Calculated properties

With r2SCAN+SOC, we obtain for intermetallic Zr$_5$TiNbBi (Amm2) a density of states within about 0.4 eV of the Fermi level of 1.046 states/eV per atom. Calculations on a neutral oxygen vacancy ($\mathrm{V_{O}}$) (site 2 of 3) in strontium monofluorophosphate (P2$_1$/c) (24-atom cell, from the pure elements) with TM (remark: doubtful: it includes the strain energy of another functional's geometry) yield a formation energy of 4.33 eV. Calculations on La2Au3AgAl4 (P-4m2) with HSE06 hybrid DFT yield a calculated band gap of 0.00 eV. Calculations on a neutral tungsten vacancy ($\mathrm{V_{W}}$) in tantalum tungsten nitride Ta$_2$WN$_3$ (P$\bar{6}$m2) (24-atom cell, from the pure elements) with r2SCAN+SOC (remark: doubtful: it includes the strain energy of another functional's geometry) yield a formation energy of -0.47 eV. With HSE06 hybrid DFT, we obtain for the (010) facet of tantalum rhodium phosphide TaRhP (Pnma) (7.5 Å film) a work function of 4.52 eV. Calculations on SrRh$_2$B$_2$N (I4/mmm) with HSE06 hybrid DFT yield a density of states within about 0.4 eV of the Fermi level of 0.164 states/eV per atom. With r2SCAN+SOC, we obtain for a neutral mercury vacancy ($\mathrm{V_{Hg}}$) in HgGeTe (P3m1) (27-atom cell, from the pure elements) (remark: doubtful: it includes the strain energy of another functional's geometry) a formation energy of 0.12 eV. With r2SCAN meta-GGA, we obtain for the (100) facet of calcium ruthenium rhodium carbide CaRuRhC$_2$ (I$\bar{4}$m2) (14.8 Å film) a mean distance to the nearest neighbour of 2.175 Å, a distance between the film's outermost nuclei of 14.39 Å and a shortest distance between two atoms of 1.848 Å. Calculations on Hf2V2C3N (C2/m) with optB86b-vdW yield a density of states within about 0.4 eV of the Fermi level of 0.381 states/eV per atom. With r2SCAN meta-GGA, we obtain for a (110) film of LaCu2 (about 13 Å thick, with Ge for the outermost Cu) a density of states within about 0.2 eV of the Fermi level of 0.677 states/eV per atom. Calculations on a two-dimensional (2D) nanosheet of TiSn$_2$S$_2$Se$_4$ (C2/m) (1 layer) with r2SCAN+D3(BJ) yield an electron affinity of 5.73 eV. Calculations on the (010) surface of Zr3Ti2TaN6 (C2/m) (14.0 Å film) with DFT (PBEsol) yield a work function of 3.01 eV. With DFT (PBEsol), we obtain for a (110) film of Sr5MgIn4 (about 9 Å thick, with Ga for the outermost In) a work function of 3.08 eV. With revTPSS, we obtain for sulfur at the chlorine position ($\mathrm{S_{Cl}}$) in common salt (Immm) (under +0.75% of biaxial strain in the (110) plane, 1 in 16) (remark: doubtful: it includes the strain energy of another functional's geometry) a substitution energy of 3.39 eV. With LAK, we obtain for germanium at the boron position ($\mathrm{Ge_{B}}$) in NaBC (P6$_3$/mmc) (1 in 18) (remark: doubtful: it includes the strain energy of another functional's geometry) a substitution energy of 3.70 eV. With DFT (PBEsol), we obtain for a neutral Ca vacancy (site 3 of 3) in SrCa5Zn6 (C2/m) (36-atom cell) a density of states within about 0.4 eV of the Fermi level of 0.735 states/eV per atom.